DFT results

r2SCAN+rVV10 run on bare TiN(100), reaction Mo(cht)(CO)3 → MoC10H8O3* (in which its C bonds to the surface's N; Mo(cht)(CO)3 = tricarbonyl(cycloheptatriene)molybdenum), 1.16 nm² cell finished: newly formed C-N bond length in the product = 1.40 Å